β-Si3N4, carbon-for-silicon substitution complexed with an aluminum-for-silicon substitution, net spin 1 μB at charge 0 and 0 μB at charge -1, in a metastable form at charge -1 by HSE06 + one-dimensional multiphonon theory (remark: other routes probably dominate; such values missed their lab check badly, and real capture can be far faster) -> direct multiphonon hole capture cross-section at room temperature, charge state -1 5.5e-15 cm², direct multiphonon hole capture cross-section at 150 K, charge state -1 8.9e-15 cm², direct multiphonon hole capture cross-section at 450 K, charge state -1 5.2e-15 cm², direct multiphonon hole capture coefficient at room temperature for the defect in charge state -1 6.4e-08 cm³/s, Ea of the hole-capture cross-section σp(T) around 300 K (initial charge state q = -1) -0.01 eV
AlN, iridium-for-aluminum substitution, net spin 2 μB at charge 0 and 3 μB at charge -1 by HSE06 + one-dimensional multiphonon theory (remark: depends on where the coupling is taken; such values missed their lab check badly, and real capture can be far faster) -> direct MPE electron capture cross section at room temperature (initial charge 0) 1.8e-18 cm², direct MPE electron capture cross section at 150 K (initial charge 0) 2.5e-19 cm², direct MPE electron capture cross section at 450 K (initial charge 0) 9.4e-18 cm², nonradiative electron capture coefficient at room temperature, direct multiphonon emission, for a center initially in charge state 0 3.9e-11 cm³/s, activation energy of the electron capture cross-section near 300 K, charge state 0 0.10 eV
4H-SiC (space group P63mc), B on C's site next to a vacancy of Si, on the hexagonal site of Si and the quasi-cubic site of C, net spin 1 μB at charge +2 and 0 μB at charge +1, in a metastable form at charge +1 by r2SCAN + one-dimensional multiphonon theory with HSE06 coupling (remark: it has rearranged away from the named sites; a lower state was found; one charge is never the lowest (negative U); the same atoms are lower as another defect; other routes probably dominate; such values missed their lab check badly, and real capture can be far faster) -> direct multiphonon hole capture cross-section at room temperature, charge state +1 4.2e-21 cm²
anatase (TiO2), nitrogen-for-oxygen substitution, net spin 1 μB at charge +2 and 0 μB at charge +1, in a metastable form at charge +1 by r2SCAN + one-dimensional multiphonon theory with HSE06 coupling (remark: one charge is never the lowest (negative U); it has rearranged away from the named sites; a lower electronic state was found; one vibration describes it poorly; other routes probably dominate; depends on where the coupling is taken; such values missed their lab check badly, and real capture can be far faster) -> direct MPE electron capture cross section at room temperature (initial charge +2) 4.3e-18 cm²
bixbyite Y2O3, interstitial hydrogen, net spin 1 μB at charge 0 and 0 μB at charge -1, in a metastable form at charge 0 by r2SCAN + one-dimensional multiphonon theory with HSE06 coupling (remark: one charge is never the lowest (negative U); the host also self-traps holes; from an extrapolated curve; near or past the s-wave limit, so it only shows fast capture; such values missed their lab check badly, and real capture can be far faster) -> direct multiphonon hole capture cross-section at room temperature, charge state -1 8.7e-14 cm²
InGaZnO4 (space group P2/m), lithium-for-zinc substitution complexed with an aluminum-for-gallium substitution, with its cations ordered, net spin 2 μB at charge +1 and 1 μB at charge 0 by HSE06 + one-dimensional multiphonon theory (remark: the pair isn't bound at some charges; the carrier changes its orbital on the way; such values missed their lab check badly, and real capture can be far faster) -> direct multiphonon hole capture cross-section at room temperature, charge state 0 5.4e-16 cm², direct multiphonon hole capture cross-section at 150 K, charge state 0 1.3e-16 cm², direct multiphonon hole capture cross-section at 450 K, charge state 0 1.1e-15 cm², direct multiphonon hole capture coefficient at room temperature for the defect in charge state 0 4.4e-09 cm³/s, Ea of the hole-capture cross-section σp(T) around 300 K (initial charge state q = 0) 0.05 eV
HfSiO4 (space group I4_1/amd), antimony-for-hafnium substitution, net spin 1 μB at charge -2 and 0 μB at charge -3 by DD-r2SCAN + one-dimensional multiphonon theory with HSE06 coupling (remark: one charge is never the lowest (negative U); a lower electronic state was found; one vibration describes it poorly; the repulsion is overstated; such values missed their lab check badly, and real capture can be far faster) -> direct MPE electron capture cross section at room temperature (initial charge -2) 2.1e-24 cm²
beta-Ga2O3 (space group C2/m), F on O's site next to a vacancy of Ga, on the Ga site with 4 O neighbours at a mean 1.84 Å and the O site with 3 Ga neighbours at a mean 1.91 Å, net spin 2 μB at charge 0 and 1 μB at charge -1 by HSE06 + one-dimensional multiphonon theory (remark: the carrier changes its orbital on the way; the host also self-traps holes; from an extrapolated curve; near or past the s-wave limit, so it only shows fast capture; such values missed their lab check badly, and real capture can be far faster) -> direct multiphonon hole capture cross-section at room temperature, charge state -1 9.3e-14 cm², direct multiphonon hole capture cross-section at 150 K, charge state -1 2e-13 cm², direct multiphonon hole capture cross-section at 450 K, charge state -1 5.6e-14 cm², direct multiphonon hole capture coefficient at room temperature for the defect in charge state -1 5.6e-07 cm³/s, Ea of the hole-capture cross-section σp(T) around 300 K (initial charge state q = -1) -0.03 eV
hexagonal La2O3, carbon-for-lanthanum substitution, net spin 0 μB at charge +1 and 1 μB at charge 0 by DD-r2SCAN + one-dimensional multiphonon theory with HSE06 coupling (remark: one charge is never the lowest (negative U); from an extrapolated curve; near or past the s-wave limit, so it only shows fast capture; such values missed their lab check badly, and real capture can be far faster) -> direct MPE electron capture cross section at room temperature (initial charge +1) 1e-13 cm²
rutile SnO2 (space group P4_2/mnm), manganese-for-tin substitution, net spin 3 μB at charge 0 and 4 μB at charge -1 by HISS + one-dimensional multiphonon theory with HSE06 coupling (remark: the carrier changes its orbital on the way; other routes probably dominate; such values missed their lab check badly, and real capture can be far faster) -> direct multiphonon hole capture cross-section at room temperature, charge state -1 1.6e-22 cm²
ordered Hf0.5Zr0.5O2 (space group Pc), vacant oxygen site complexed with an yttrium-for-zirconium substitution, on the O site with 1 Hf + 2 Zr neighbours at a mean 2.11 Å, net spin 1 μB at charge 0 and 0 μB at charge -1, in a metastable form at charge -1 by DD-r2SCAN + one-dimensional multiphonon theory with HSE06 coupling (remark: the pair isn't bound at some charges; such values missed their lab check badly, and real capture can be far faster) -> direct MPE electron capture cross section at room temperature (initial charge 0) 2.7e-16 cm²
sapphire (Al2O3), vacant oxygen site complexed with an yttrium-for-aluminum substitution, net spin 0 μB at charge 0 and 1 μB at charge -1 by DD-r2SCAN + one-dimensional multiphonon theory with HSE06 coupling (remark: such values missed their lab check badly, and real capture can be far faster) -> direct MPE electron capture cross section at room temperature (initial charge 0) 1.5e-17 cm²
GaN, scandium-for-gallium substitution complexed with a beryllium-for-gallium substitution, net spin 1 μB at charge 0 and 0 μB at charge -1 by r2SCAN + one-dimensional multiphonon theory with HSE06 coupling (remark: one charge would lose its carrier to a band; such values missed their lab check badly, and real capture can be far faster) -> direct MPE electron capture cross section at room temperature (initial charge 0) 1.6e-24 cm²
wurtzite ZnO (space group P63mc), As on Zn's site, net spin 1 μB at charge +2 and 0 μB at charge +1 by HSE06 + one-dimensional multiphonon theory (remark: one charge is never the lowest (negative U); one vibration describes it poorly; near or past the s-wave limit, so it only shows fast capture; such values missed their lab check badly, and real capture can be far faster) -> direct MPE electron capture cross section at room temperature (initial charge +2) 1.2e-11 cm², direct MPE electron capture cross section at 150 K (initial charge +2) 2.6e-11 cm², direct MPE electron capture cross section at 450 K (initial charge +2) 7.6e-12 cm², nonradiative electron capture coefficient at room temperature, direct multiphonon emission, for a center initially in charge state +2 0.00029 cm³/s, activation energy of the electron capture cross-section near 300 K, charge state +2 -0.03 eV
Si, substitutional tellurium impurity complexed with a substitutional bismuth impurity, net spin 0 μB at charge +1 and 1 μB at charge 0 by HISS + one-dimensional multiphonon theory with HSE06 coupling (remark: it has rearranged away from the named sites; depends on the cell's size; from an extrapolated curve; near or past the s-wave limit, so it only shows fast capture; such values missed their lab check badly, and real capture can be far faster) -> direct MPE electron capture cross section at room temperature (initial charge +1) 2.7e-13 cm²
alpha-quartz GeO2 (space group P3_121), fluorine-for-oxygen substitution, net spin 1 μB at charge 0 and 0 μB at charge -1, in a metastable form at charge 0 by r2SCAN + one-dimensional multiphonon theory with HSE06 coupling (remark: one charge is never the lowest (negative U); it has rearranged away from the named sites; the carrier moves to other atoms on the way, and a lower barrier may exist; one vibration describes it poorly; other routes probably dominate; near or past the s-wave limit, so it only shows fast capture; depends on where the coupling is taken; such values missed their lab check badly, and real capture can be far faster) -> direct multiphonon hole capture cross-section at room temperature, charge state -1 7.5e-15 cm²
monoclinic ZrO2 (space group P21/c), C on O's site, on the O site with 4 Zr neighbours at a mean 2.21 Å, net spin 1 μB at charge +1 and 0 μB at charge 0, in a metastable form at charge +1 by HSE06 + one-dimensional multiphonon theory (remark: one charge is never the lowest (negative U); the host also self-traps holes; depends on where the coupling is taken; such values missed their lab check badly, and real capture can be far faster) -> direct multiphonon hole capture cross-section at room temperature, charge state 0 1.5e-23 cm², direct multiphonon hole capture cross-section at 150 K, charge state 0 1.7e-24 cm², direct multiphonon hole capture cross-section at 450 K, charge state 0 1.4e-22 cm², direct multiphonon hole capture coefficient at room temperature for the defect in charge state 0 9.7e-17 cm³/s, Ea of the hole-capture cross-section σp(T) around 300 K (initial charge state q = 0) 0.12 eV
rhombohedral LaAlO3, antimony-for-aluminum substitution, net spin 0 μB at charge +2 and 1 μB at charge +1 by HISS + one-dimensional multiphonon theory with HSE06 coupling (remark: one charge is never the lowest (negative U); from an extrapolated curve; other routes probably dominate; such values missed their lab check badly, and real capture can be far faster) -> direct MPE electron capture cross section at room temperature (initial charge +2) 7.6e-22 cm²
CuAu-I ordered In0.5Ga0.5As (space group P-4m2), rhenium-for-gallium substitution, net spin 1 μB at charge +1 and 0 μB at charge 0 by DD-r2SCAN + one-dimensional multiphonon theory with HSE06 coupling (remark: other routes probably dominate; such values missed their lab check badly, and real capture can be far faster) -> direct MPE electron capture cross section at room temperature (initial charge +1) 1.2e-20 cm², direct multiphonon hole capture cross-section at room temperature, charge state 0 1.4e-23 cm²
InP, indium-on-phosphorus antisite, net spin 1 μB at charge -1 and 0 μB at charge -2 by DD-r2SCAN + one-dimensional multiphonon theory with HSE06 coupling (remark: depends on where the coupling is taken; such values missed their lab check badly, and real capture can be far faster) -> direct MPE electron capture cross section at room temperature (initial charge -1) 1.4e-18 cm²
bixbyite In2O3 (space group Ia-3), technetium-for-indium substitution, on the In site with 6 O neighbours at a mean 2.19 Å, net spin 2 μB at charge +2 and 3 μB at charge +1, in a metastable form at charge +1 by HISS + one-dimensional multiphonon theory with HSE06 coupling (remark: the host also self-traps holes; the repulsion is overstated; such values missed their lab check badly, and real capture can be far faster) -> direct multiphonon hole capture cross-section at room temperature, charge state +1 9.8e-22 cm²
Si2N2O (space group Cmc2_1), manganese-for-silicon substitution, net spin 2 μB at charge +1 and 3 μB at charge 0 by HSE06 + one-dimensional multiphonon theory (remark: such values missed their lab check badly, and real capture can be far faster) -> direct multiphonon hole capture cross-section at room temperature, charge state 0 1.4e-15 cm², direct multiphonon hole capture cross-section at 150 K, charge state 0 2e-15 cm², direct multiphonon hole capture cross-section at 450 K, charge state 0 1e-15 cm², direct multiphonon hole capture coefficient at room temperature for the defect in charge state 0 1e-08 cm³/s, Ea of the hole-capture cross-section σp(T) around 300 K (initial charge state q = 0) -0.02 eV
monoclinic HfO2 (space group P21/c), Mg on Hf's site next to a vacancy of O, on the O site with 3 Hf neighbours at a mean 2.08 Å, net spin 1 μB at charge -1 and 0 μB at charge -2, in a metastable form at charge -2 by HSE06 + one-dimensional multiphonon theory (remark: such values missed their lab check badly, and real capture can be far faster) -> direct MPE electron capture cross section at room temperature (initial charge -1) 1.2e-17 cm², direct MPE electron capture cross section at 150 K (initial charge -1) 2.8e-18 cm², direct MPE electron capture cross section at 450 K (initial charge -1) 2.3e-17 cm², nonradiative electron capture coefficient at room temperature, direct multiphonon emission, for a center initially in charge state -1 1.1e-10 cm³/s, activation energy of the electron capture cross-section near 300 K, charge state -1 0.05 eV
GaAs, fluorine-for-arsenic substitution, net spin 1 μB at charge +1 and 0 μB at charge 0 by DD-r2SCAN + one-dimensional multiphonon theory with HSE06 coupling (remark: one charge is never the lowest (negative U); it has rearranged away from the named sites; one vibration describes it poorly; such values missed their lab check badly, and real capture can be far faster) -> direct multiphonon hole capture cross-section at room temperature, charge state 0 3.1e-16 cm²